Calculations on a neutral native silicon interstitial (Siᵢ) in orthorhombic ordered Ge₀.₂₅Si₀.₇₅ (space group Pmn2₁) ((001) biaxial strain ε = +1.5%, 32-atom cell, Si-rich limit) with LAK (remark: doubtful: it includes the strain energy of another functional's geometry) yield a formation energy E_f of 5.0 eV.

With GGA-PBEsol, we obtain for a neutral antimony-on-magnesium antisite defect (Sb_Mg) in byströmite (MgSb₂O₆) (pure-element reservoirs, 36-atom supercell) (remark: doubtful) a formation energy E_f of 6.3 eV.

With r2SCAN+D3(BJ)-ATM, we obtain for a neutral native indium interstitial (Inᵢ) in monoclinic InGa₆AlN₈ (space group Pm) (pure-element reservoirs, 32-atom supercell) (remark: doubtful: it includes the strain energy of another functional's geometry) a formation energy E_f of 9.8 eV.

With GGA-PBEsol, we obtain for a neutral Ga-on-In antisite in InGaO3 (space group R-3) (40-atom cell, from the pure elements) a formation energy E_f of -0.5 eV.

Calculations on a neutral native carbon interstitial (Cᵢ) in monoclinic Ge₇C (space group C2/m) (32-atom supercell, C-rich conditions) with r2SCAN+rVV10 (remark: doubtful: it includes the strain energy of another functional's geometry) yield a formation energy E_f of 2.9 eV.

Calculations on a neutral titanium-on-niobium antisite defect (Ti_Nb) in cubic TiNbCo₄ (space group F4̄3m) (pure-element reservoirs, 24-atom supercell) with MACE-MPA-0 (machine-learned potential) yield a formation energy E_f of -0.4 eV.

Calculations on a neutral zinc vacancy (V_Zn) in rhombohedral ZnSiPAs (space group R3m) (pure-element reservoirs, 28-atom supercell) with revPBE+D3(BJ) (remark: doubtful: it includes the strain energy of another functional's geometry) yield a formation energy E_f of 2.1 eV.

With SevenNet-0 (machine-learned potential), we obtain for a neutral silicon vacancy (V_Si) (site 3 of 5) in orthorhombic Co₂Ni₂Si₇Ge (space group Fmm2) (pure-element reservoirs, 24-atom supercell) a formation energy E_f of 0.9 eV.